Relaxed structures from a DFT study of interstitial Ni at the P core of the Lomer edge dislocation in GaP (F-43m)

They can include metastable forms and reference structures, such as a clean host or a free molecule. Learned potentials proposed many of the starting structures, and made any amorphous part.

The defect in the dipole's cell (Ga280NiP280, charge -2), relaxed in r2SCAN:
561
Lattice="19.1433 -19.3605 -1.9294 19.1434 19.3605 1.9258 0 0 15.4207" pbc="T T T"
Ga 19.214 -17.283 0.005
P 21.22 -15.908 0
P 17.44 -15.811 0.016
Ga 19.664 -11.765 0.001
Ga 23.492 -11.81 -0.002
Ga 15.906 -11.681 0.001
Ga 12.142 -11.527 -0.002
P 25.477 -10.469 -0.002
P 21.593 -10.388 -0.001
P 10.204 -10.271 -0.001
P 14.071 -10.274 -0.001
P 17.815 -10.344 -0.001
Ga 8.294 -6.427 -0.001
Ga 12.111 -6.427 -0.001
Ga 15.854 -6.323 -0.001
Ga 27.263 -6.341 -0.003
Ga 19.563 -6.234 -0.002
Ga 23.41 -6.226 -0.003
Ga 31.241 -6.166 -0.003
P 10.203 -5.169 -0.001
P 6.463 -5.033 -0.001
P 13.942 -5.033 -0.001
P 29.143 -5 -0.003
P 17.63 -4.847 -0.002
P 21.423 -4.839 -0.002
P 25.296 -4.819 -0.003
P 33.339 -4.788 -0.003
Ni 30.482 -2.081 -0.003
Ga 9.003 -1.195 -0.001
Ga 11.42 -1.196 -0.002
Ga 5.359 -0.788 -0.001
Ga 15.07 -0.789 -0.002
Ga 1.536 -0.702 -0.001
Ga 18.91 -0.71 -0.002
Ga 22.777 -0.666 -0.002
Ga 26.684 -0.588 -0.003
Ga 35.99 -0.648 -0.004
Ga 32.348 -0.368 -0.003
Ga 29.13 -3.157 1.566
P 31.881 -1.789 1.779
P 18.824 -18.634 1.925
Ga 17.617 -14.478 1.946
Ga 21.413 -14.547 1.931
P 23.414 -13.202 1.93
P 19.567 -13.121 1.935
P 15.837 -13.001 1.931
Ga 10.203 -8.981 1.927
Ga 14.058 -8.983 1.928
Ga 17.812 -9.008 1.929
Ga 21.586 -9.003 1.93
Ga 29.333 -9.036 1.933
P 8.271 -7.717 1.927
P 12.134 -7.716 1.927
P 15.934 -7.637 1.928
P 19.671 -7.6 1.928
P 23.507 -7.629 1.93
Ga 10.207 -3.888 1.926
Ga 6.589 -3.725 1.927
Ga 13.827 -3.725 1.927
Ga 17.432 -3.488 1.925
Ga 21.218 -3.459 1.921
Ga 25.095 -3.392 1.912
Ga 33.606 -3.34 1.882
P 8.457 -2.433 1.926
P 11.959 -2.433 1.927
P 4.946 -2.127 1.926
P 15.472 -2.128 1.926
P 19.235 -2.062 1.925
P 23.049 -2.036 1.917
P 35.675 -2.018 1.914
P 26.939 -1.941 1.914
Ga 7.878 1.838 1.928
Ga 12.546 1.838 1.927
Ga 3.918 2.023 1.93
Ga 16.511 2.019 1.927
Ga 20.366 2.065 1.927
Ga 24.147 2.123 1.925
Ga 27.718 2.527 1.901
Ga 31.009 2.558 1.91
P 10.212 2.994 1.928
P 6.014 3.338 1.928
P 14.412 3.337 1.927
P 18.354 3.448 1.927
P 22.171 3.499 1.927
P 25.77 3.74 1.92
P 32.956 3.765 1.929
P 29.351 4.1 1.925
Ga 8.266 7.422 1.927
Ga 12.14 7.428 1.927
Ga 16.053 7.564 1.926
Ga 19.893 7.59 1.926
Ga 23.649 7.675 1.925
Ga 27.41 7.833 1.925
P 10.199 8.883 1.927
P 14.06 8.912 1.926
P 17.96 8.974 1.926
P 21.739 9.013 1.925
P 25.481 9.085 1.925
Ga 23.69 13.039 1.925
Ga 19.97 13.132 1.926
Ga 16.09 13.155 1.926
P 18.105 14.529 1.926
P 21.913 14.514 1.926
Ga 25.446 -9.071 1.957
P 27.349 -7.646 1.976
Ga 34.627 2.196 1.972
P 29.327 -4.559 3.707
Ga 27.4 -6.082 3.821
Ga 31.281 -6.056 3.808
P 21.448 -4.832 3.85
P 25.325 -4.777 3.844
P 33.36 -4.745 3.82
Ga 22.8 -0.674 3.849
Ga 35.906 -0.658 3.845
Ga 26.72 -0.6 3.838
Ga 31.979 -0.581 3.777
P 28.228 1.25 3.838
P 30.478 1.264 3.835
Ga 25.663 5.064 3.847
Ga 18.347 15.911 3.847
P 20.334 17.305 3.85
Ga 19.186 -17.296 3.856
P 17.389 -15.852 3.859
P 21.2 -15.916 3.856
Ga 19.664 -11.762 3.862
Ga 23.486 -11.818 3.868
Ga 15.902 -11.68 3.858
Ga 12.139 -11.526 3.856
P 25.473 -10.485 3.879
P 21.594 -10.387 3.86
P 10.202 -10.27 3.856
P 14.068 -10.273 3.856
P 17.813 -10.345 3.857
Ga 8.294 -6.425 3.855
Ga 12.114 -6.425 3.854
Ga 15.862 -6.32 3.854
Ga 19.579 -6.228 3.854
Ga 23.439 -6.216 3.852
P 10.204 -5.168 3.854
P 6.462 -5.032 3.855
P 13.947 -5.032 3.854
P 17.642 -4.846 3.853
Ga 8.998 -1.194 3.855
Ga 11.417 -1.193 3.855
Ga 5.341 -0.79 3.856
Ga 15.075 -0.79 3.854
Ga 1.497 -0.708 3.855
Ga 18.921 -0.712 3.855
P 7.439 0.519 3.855
P 12.978 0.518 3.855
P 3.545 0.673 3.856
P 16.874 0.671 3.854
P 20.742 0.717 3.853
P 24.615 0.793 3.854
P 34.105 0.821 3.853
Ga 10.209 4.462 3.857
Ga 6.163 4.721 3.858
Ga 14.254 4.722 3.856
Ga 18.148 4.814 3.855
Ga 21.962 4.853 3.855
Ga 33.042 5.08 3.856
Ga 29.347 5.341 3.851
P 8.252 5.976 3.858
P 12.164 5.979 3.856
P 16.142 6.166 3.856
P 20.005 6.223 3.855
P 23.725 6.348 3.851
P 27.416 6.554 3.854
P 31.279 6.556 3.854
Ga 14.062 10.343 3.862
Ga 17.953 10.365 3.855
Ga 21.735 10.354 3.854
Ga 25.489 10.377 3.854
P 16.028 11.746 3.856
P 23.614 11.724 3.854
P 12.132 11.782 3.866
P 19.873 11.762 3.855
Ga 22.128 15.873 3.852
Ga 29.354 -3.245 5.716
P 31.563 -1.915 5.742
P 18.798 -18.645 5.78
Ga 21.403 -14.553 5.785
Ga 17.599 -14.499 5.782
P 23.408 -13.209 5.79
P 19.554 -13.133 5.782
P 15.831 -13.008 5.782
Ga 10.203 -8.978 5.782
Ga 14.061 -8.979 5.782
Ga 17.819 -9.003 5.782
Ga 21.601 -8.993 5.782
Ga 25.494 -9.008 5.777
Ga 29.352 -9 5.775
P 8.271 -7.715 5.782
P 12.135 -7.714 5.782
P 15.939 -7.634 5.782
P 19.682 -7.596 5.782
P 23.525 -7.612 5.782
P 27.418 -7.535 5.765
Ga 10.205 -3.887 5.781
Ga 6.578 -3.722 5.782
Ga 13.833 -3.722 5.782
Ga 17.455 -3.487 5.78
Ga 21.274 -3.456 5.778
Ga 25.214 -3.379 5.771
Ga 33.477 -3.368 5.761
P 8.451 -2.434 5.782
P 11.96 -2.434 5.782
P 4.925 -2.13 5.782
P 15.487 -2.13 5.781
P 19.27 -2.066 5.78
P 23.127 -2.035 5.777
P 35.569 -2.026 5.772
P 27.134 -1.934 5.77
Ga 7.869 1.835 5.784
Ga 12.547 1.836 5.783
Ga 3.901 2.017 5.785
Ga 16.515 2.017 5.782
Ga 20.372 2.06 5.782
Ga 24.153 2.114 5.782
Ga 34.559 2.123 5.783
Ga 27.702 2.536 5.765
Ga 31.003 2.539 5.766
P 10.209 2.992 5.784
P 6.002 3.334 5.784
P 14.414 3.336 5.783
P 18.358 3.445 5.783
P 22.176 3.495 5.784
P 25.76 3.747 5.778
P 32.944 3.752 5.779
P 29.351 4.09 5.775
Ga 8.27 7.419 5.79
Ga 12.141 7.427 5.787
Ga 16.055 7.563 5.786
Ga 19.893 7.591 5.782
Ga 23.651 7.673 5.78
Ga 27.41 7.832 5.782
P 10.204 8.884 5.792
P 14.062 8.91 5.788
P 17.96 8.974 5.783
P 21.74 9.012 5.781
P 25.481 9.085 5.782
Ga 23.689 13.041 5.781
Ga 19.969 13.135 5.782
Ga 16.099 13.167 5.775
P 18.104 14.535 5.775
P 21.91 14.515 5.78
Ga 19.183 -17.299 7.706
P 17.388 -15.854 7.702
P 21.196 -15.923 7.706
Ga 19.669 -11.761 7.702
Ga 23.504 -11.796 7.706
Ga 15.904 -11.68 7.705
Ga 12.14 -11.526 7.707
P 21.599 -10.383 7.705
P 25.499 -10.442 7.707
P 10.203 -10.27 7.708
P 14.07 -10.274 7.707
P 17.817 -10.344 7.706
Ga 8.293 -6.424 7.71
Ga 12.115 -6.423 7.709
Ga 15.866 -6.318 7.709
Ga 19.588 -6.225 7.708
Ga 23.452 -6.205 7.708
Ga 27.391 -6.114 7.707
Ga 31.312 -6.105 7.707
P 10.204 -5.167 7.709
P 6.46 -5.032 7.709
P 13.95 -5.032 7.709
P 17.649 -4.845 7.708
P 21.46 -4.83 7.708
P 25.349 -4.769 7.708
P 33.346 -4.753 7.707
P 29.35 -4.63 7.707
Ga 8.996 -1.194 7.709
Ga 11.416 -1.194 7.709
Ga 5.33 -0.793 7.71
Ga 15.081 -0.792 7.708
Ga 1.475 -0.713 7.71
Ga 18.934 -0.716 7.708
Ga 22.821 -0.676 7.708
Ga 35.873 -0.672 7.706
Ga 26.775 -0.599 7.708
Ga 31.922 -0.602 7.707
P 7.432 0.515 7.709
P 12.981 0.515 7.709
P 3.53 0.667 7.71
P 16.883 0.667 7.708
P 20.756 0.713 7.708
P 24.642 0.782 7.708
P 34.057 0.791 7.706
P 28.23 1.272 7.707
P 30.472 1.273 7.707
Ga 10.21 4.461 7.712
Ga 6.161 4.718 7.713
Ga 14.254 4.722 7.711
Ga 18.148 4.813 7.711
Ga 21.961 4.853 7.709
Ga 25.661 5.065 7.708
Ga 33.037 5.069 7.707
Ga 29.348 5.33 7.708
P 8.252 5.974 7.716
P 12.164 5.98 7.714
P 16.142 6.166 7.713
P 20.004 6.224 7.709
P 23.724 6.348 7.708
P 27.419 6.548 7.708
P 31.276 6.55 7.707
Ga 14.056 10.368 7.702
Ga 17.951 10.37 7.708
Ga 21.734 10.355 7.709
Ga 25.488 10.379 7.709
P 23.612 11.726 7.709
P 12.132 11.843 7.686
P 16.027 11.761 7.707
P 19.871 11.765 7.709
Ga 18.277 15.911 7.703
Ga 22.097 15.875 7.707
P 20.285 17.299 7.706
P 18.823 -18.636 9.636
Ga 21.411 -14.551 9.626
Ga 17.616 -14.48 9.615
P 23.413 -13.206 9.623
P 19.567 -13.122 9.625
P 15.837 -13.002 9.631
Ga 10.204 -8.98 9.636
Ga 14.062 -8.981 9.635
Ga 17.819 -9.005 9.634
Ga 21.6 -8.997 9.633
Ga 25.494 -9.009 9.637
Ga 29.351 -9.001 9.639
P 8.272 -7.716 9.636
P 12.136 -7.716 9.635
P 15.94 -7.636 9.635
P 19.682 -7.597 9.634
P 23.524 -7.614 9.632
P 27.417 -7.536 9.649
Ga 10.205 -3.887 9.637
Ga 6.578 -3.723 9.637
Ga 13.834 -3.723 9.636
Ga 17.455 -3.487 9.636
Ga 21.274 -3.456 9.639
Ga 25.214 -3.38 9.645
P 8.451 -2.434 9.636
P 11.961 -2.434 9.636
P 4.925 -2.131 9.638
P 15.487 -2.131 9.636
P 19.27 -2.066 9.637
P 23.127 -2.035 9.639
P 35.569 -2.026 9.641
P 27.134 -1.934 9.646
Ga 7.869 1.832 9.636
Ga 12.548 1.834 9.636
Ga 3.9 2.014 9.636
Ga 16.515 2.016 9.635
Ga 20.373 2.059 9.635
Ga 24.153 2.114 9.634
Ga 34.558 2.122 9.631
Ga 31.002 2.538 9.649
P 10.21 2.987 9.636
P 6.002 3.33 9.636
P 14.415 3.333 9.636
P 18.36 3.443 9.635
P 22.176 3.494 9.633
P 25.76 3.746 9.638
P 32.944 3.751 9.636
P 29.35 4.09 9.64
Ga 8.277 7.436 9.636
Ga 12.142 7.439 9.636
Ga 16.049 7.574 9.636
Ga 19.891 7.592 9.636
Ga 23.65 7.673 9.636
Ga 27.41 7.832 9.634
P 10.209 8.909 9.636
P 14.055 8.933 9.636
P 17.959 8.979 9.636
P 21.74 9.013 9.636
P 25.481 9.084 9.635
Ga 23.685 13.043 9.636
Ga 19.963 13.138 9.636
Ga 16.099 13.167 9.636
P 18.094 14.538 9.636
P 21.904 14.517 9.636
Ga 33.477 -3.368 9.653
Ga 29.354 -3.245 9.698
P 31.563 -1.915 9.672
Ga 27.702 2.536 9.65
P 17.44 -15.811 11.545
Ga 23.488 -11.819 11.548
P 25.474 -10.485 11.537
Ga 19.214 -17.284 11.556
P 21.221 -15.908 11.558
Ga 19.664 -11.765 11.558
Ga 15.906 -11.681 11.56
Ga 12.143 -11.527 11.563
P 21.594 -10.39 11.557
P 10.204 -10.271 11.564
P 14.071 -10.274 11.562
P 17.815 -10.345 11.561
Ga 8.295 -6.426 11.564
Ga 12.114 -6.426 11.563
Ga 15.862 -6.321 11.563
Ga 19.579 -6.229 11.562
Ga 23.438 -6.217 11.563
Ga 27.4 -6.083 11.594
Ga 31.281 -6.056 11.606
P 10.205 -5.169 11.564
P 6.463 -5.033 11.564
P 13.947 -5.033 11.563
P 17.642 -4.847 11.564
P 21.447 -4.834 11.566
P 25.325 -4.779 11.571
P 33.36 -4.745 11.594
Ga 8.998 -1.195 11.563
Ga 11.417 -1.194 11.563
Ga 5.341 -0.791 11.564
Ga 15.075 -0.791 11.563
Ga 1.496 -0.709 11.565
Ga 18.922 -0.713 11.562
Ga 22.801 -0.674 11.568
Ga 35.906 -0.659 11.568
Ga 26.72 -0.6 11.577
Ga 31.978 -0.582 11.637
P 7.439 0.517 11.565
P 12.979 0.517 11.564
P 3.545 0.671 11.565
P 16.875 0.67 11.563
P 20.743 0.716 11.563
P 24.615 0.793 11.562
P 34.105 0.82 11.561
P 28.228 1.25 11.577
P 30.477 1.263 11.58
Ga 10.211 4.461 11.559
Ga 6.165 4.719 11.559
Ga 14.254 4.722 11.561
Ga 18.148 4.814 11.56
Ga 21.962 4.853 11.561
Ga 25.663 5.064 11.569
Ga 33.042 5.079 11.558
Ga 29.348 5.341 11.564
P 8.255 5.976 11.556
P 12.165 5.98 11.559
P 16.142 6.167 11.559
P 20.005 6.223 11.561
P 23.725 6.348 11.564
P 27.416 6.553 11.561
P 31.279 6.555 11.56
Ga 14.056 10.368 11.571
Ga 17.951 10.37 11.564
Ga 21.733 10.355 11.562
Ga 25.489 10.378 11.562
P 23.613 11.725 11.562
P 12.132 11.843 11.587
P 16.027 11.761 11.566
P 19.871 11.765 11.562
Ga 18.277 15.911 11.569
Ga 22.097 15.875 11.564
P 20.285 17.298 11.565
P 29.327 -4.56 11.707
P 27.349 -7.647 13.439
Ga 34.627 2.196 13.441
P 18.876 -18.62 13.491
Ga 17.616 -14.479 13.491
Ga 21.416 -14.547 13.489
P 23.416 -13.201 13.487
P 19.569 -13.123 13.49
P 15.84 -12.999 13.491
Ga 25.446 -9.072 13.458
Ga 10.203 -8.981 13.491
Ga 14.06 -8.983 13.491
Ga 17.812 -9.008 13.49
Ga 21.586 -9.004 13.487
Ga 29.333 -9.036 13.482
P 8.272 -7.717 13.492
P 12.134 -7.717 13.491
P 15.935 -7.637 13.491
P 19.671 -7.601 13.489
P 23.507 -7.63 13.486
Ga 10.207 -3.889 13.492
Ga 6.589 -3.725 13.492
Ga 13.827 -3.726 13.491
Ga 17.432 -3.489 13.491
Ga 21.218 -3.46 13.494
Ga 25.095 -3.392 13.503
Ga 33.606 -3.34 13.533
P 8.458 -2.433 13.492
P 11.959 -2.435 13.491
P 4.946 -2.128 13.494
P 15.473 -2.129 13.491
P 19.235 -2.063 13.491
P 23.049 -2.037 13.499
P 35.675 -2.018 13.5
P 26.938 -1.941 13.501
Ga 7.879 1.838 13.49
Ga 12.546 1.837 13.49
Ga 3.919 2.022 13.489
Ga 16.511 2.019 13.489
Ga 20.366 2.065 13.489
Ga 24.147 2.123 13.491
Ga 27.718 2.527 13.514
Ga 31.009 2.557 13.505
P 10.212 2.994 13.489
P 6.014 3.338 13.489
P 14.412 3.337 13.49
P 18.354 3.448 13.489
P 22.171 3.499 13.489
P 25.77 3.74 13.495
P 32.956 3.764 13.485
P 29.351 4.1 13.49
Ga 8.271 7.419 13.484
Ga 12.141 7.426 13.487
Ga 16.055 7.563 13.487
Ga 19.893 7.59 13.489
Ga 23.65 7.674 13.49
Ga 27.41 7.833 13.49
P 10.204 8.884 13.482
P 14.063 8.909 13.485
P 17.961 8.974 13.489
P 21.739 9.013 13.489
P 25.481 9.085 13.49
Ga 23.689 13.04 13.489
Ga 19.969 13.135 13.491
Ga 16.099 13.166 13.498
P 18.104 14.535 13.497
P 21.91 14.515 13.492
P 31.88 -1.79 13.635
Ga 29.129 -3.157 13.849
P 7.45 0.522 15.42
P 12.976 0.52 15.419
P 3.57 0.679 15.42
P 16.868 0.673 15.418
P 20.728 0.723 15.418
P 24.595 0.801 15.419
P 34.308 0.961 15.417
P 28.267 1.216 15.418
P 30.533 1.264 15.418
Ga 10.21 4.462 15.418
Ga 6.166 4.721 15.418
Ga 14.253 4.723 15.418
Ga 18.147 4.814 15.418
Ga 21.961 4.854 15.418
Ga 25.662 5.067 15.418
Ga 33.051 5.077 15.417
Ga 29.351 5.342 15.418
P 8.253 5.976 15.418
P 12.164 5.98 15.418
P 16.142 6.166 15.418
P 20.004 6.224 15.418
P 23.724 6.35 15.418
P 27.418 6.553 15.418
P 31.284 6.554 15.417
Ga 14.062 10.343 15.411
Ga 17.953 10.365 15.418
Ga 21.734 10.354 15.418
Ga 25.489 10.378 15.418
P 16.028 11.746 15.418
P 23.614 11.724 15.417
P 12.132 11.782 15.408
P 19.873 11.762 15.417
Ga 18.347 15.911 15.425
Ga 22.129 15.872 15.419
P 20.333 17.304 15.422
